Calculated properties

According to optB86b-vdW on r2SCAN geometries, vacancy-mediated Pd diffusion in Ti2AlC (space group P6_3/mmc) (substituting for Al, as a complex with a vacant Al site) (remark: not checked against measurements) has a solute-vacancy binding energy (positive if they attract) of 0.15 eV. According to PBEsol on r2SCAN geometries, vacancy-mediated Ag diffusion in Ti3SiC2 (titanium silicocarbide) (space group P6_3/mmc) (substituting for Si, as a complex with a vacant Si site) (remark: not checked against measurements) has a solute-vacancy binding energy (positive if they attract) of 0.00 eV. At the optB86b-vdW on r2SCAN geometries level, Mn migration by the vacancy mechanism in Ni2Al3 (space group P-3m1) (on Ni's site, paired with a vacancy of Ni) (remark: not checked against measurements) shows a solute-vacancy binding energy (positive if they attract) of 0.13 eV. According to DFT-r2SCAN, Mn migration by the vacancy mechanism in MoP (space group P-6m2) (on Mo's site, paired with a vacancy of Mo) (remark: not checked against measurements) has a solute-vacancy binding energy (positive if they attract) of 0.08 eV. According to PBEsol on r2SCAN geometries, vacancy-mediated Pt diffusion in Ta2AlC (space group P6_3/mmc) (substituting for Al, as a complex with a vacant Al site) (remark: not checked against measurements) has a solute-vacancy binding energy (positive if they attract) of -0.12 eV. At the DFT-r2SCAN level, vacancy-mediated La diffusion in NiAl (nickel monoaluminide) (space group Pm-3m) (substituting for Ni, as a complex with a vacant Ni site) (remark: not checked against measurements; may not be converged with the cell's size; the host rearranges differently round the pair and the lone vacancy; in the lowest pair an atom of Al has filled the Ni vacancy and left its own site empty) shows a solute-vacancy binding energy (positive if they attract) of 1.28 eV. At the PBEsol on r2SCAN geometries level, vacancy-mediated Sc diffusion in HfN (hafnium mononitride) (space group Fm-3m) (substituting for Hf, as a complex with a vacant Hf site) (remark: not checked against measurements) shows a solute-vacancy binding energy (positive if they attract) of 0.00 eV. At the PBEsol on r2SCAN geometries level, Sn migration by the vacancy mechanism in Ni3Si (space group Pm-3m) (starting from Sn on Ni's site and a vacancy of Ni, whose lowest pair has Sn moved to Si's site) (remark: not checked against measurements; the host rearranges differently round the pair and the lone vacancy) shows a solute-vacancy binding energy (positive if they attract) of 0.65 eV. According to optB86b-vdW on r2SCAN geometries, Au migration by the vacancy mechanism in RhAl (space group Pm-3m) (on Al's site, paired with a vacancy of Al) (remark: not checked against measurements) has a solute-vacancy binding energy (positive if they attract) of -0.10 eV. According to optB86b-vdW on r2SCAN geometries, vacancy-mediated Cd diffusion in NbAl3 (niobium trialuminide) (space group I4/mmm) (substituting for Al, as a complex with a vacant Al site) (remark: not checked against measurements) has a solute-vacancy binding energy (positive if they attract) of -0.07 eV. At the RPBE on r2SCAN geometries level, Si migration by the vacancy mechanism in MoC (space group P-6m2) (on C's site, paired with a vacancy of C) (remark: not checked against measurements) shows a solute-vacancy binding energy (positive if they attract) of 0.18 eV. According to PBEsol on r2SCAN geometries, vacancy-mediated Au diffusion in IrSi (iridium monosilicide) (space group Pnma) (Ir-site species + V_Ir pair, cell setting with b < a < c) (remark: not checked against measurements) has a solute-vacancy binding energy (positive if they attract) of 0.05 eV. At the RPBE on r2SCAN geometries level, vacancy-mediated Ta diffusion in RuTi (space group Pm-3m) (substituting for Ti, as a complex with a vacant Ti site) (remark: not checked against measurements) shows a solute-vacancy binding energy (positive if they attract) of 0.16 eV. At the DFT-r2SCAN level, vacancy-mediated Ag diffusion in TiSi (titanium monosilicide) (space group Pnma) (on the Si site, paired with a V_Si, axes b < c < a) (remark: not checked against measurements) shows a solute-vacancy binding energy (positive if they attract) of 0.04 eV. At the RPBE on r2SCAN geometries level, vacancy-mediated In diffusion in VN (vanadium mononitride) (space group P-6m2) (initial configuration In on N site plus V(N), ground-state pair has In shifted to the V site) (remark: not checked against measurements; a structure wasn't relaxed in its final electronic state; the host rearranges differently round the pair and the lone vacancy) shows a solute-vacancy binding energy (positive if they attract) of 1.16 eV. According to optB86b-vdW on r2SCAN geometries, vacancy-mediated Hf diffusion in ZrSi2 (zirconium disilicide) (space group Cmcm) (replacing Zr, paired with a vacancy on the Zr sublattice, axis lengths c < a < b) (remark: not checked against measurements) has a solute-vacancy binding energy (positive if they attract) of 0.04 eV. According to RPBE on r2SCAN geometries, vacancy-mediated Ag diffusion in ScAl (space group Pm-3m) (substituting for Al, as a complex with a vacant Al site) (remark: not checked against measurements) has a solute-vacancy binding energy (positive if they attract) of -0.02 eV. According to DFT-r2SCAN, vacancy-mediated Hf diffusion in Ta2N (ditantalum nitride) (space group P-31m) (substituting for Ta, as a complex with a vacant Ta site) (remark: not checked against measurements) has a solute-vacancy binding energy (positive if they attract) of 0.03 eV. At the RPBE on r2SCAN geometries level, vacancy-mediated Zn diffusion in Mo3Al (space group Pm-3n) (substituting for Mo, as a complex with a vacant Mo site) (remark: not checked against measurements) shows a solute-vacancy binding energy (positive if they attract) of 0.86 eV. At the optB86b-vdW on r2SCAN geometries level, Ga migration by the vacancy mechanism in NbSi2 (space group P6222) (on Si's site, paired with a vacancy of Si) (remark: not checked against measurements) shows a solute-vacancy binding energy (positive if they attract) of 0.03 eV.